With PBE0-D3(BJ), we obtain for gaseous [AgCl]2 a shortest Ag-Cl distance (centre to ligand) of 2.486 Å, a longest Ag-Cl distance (centre to ligand) of 2.491 Å, an intrinsic atomic orbital charge on the central Ag of 0.64 e, a Bader charge on the central Ag of 0.57 e and a distance between the two central atoms of 2.805 Å.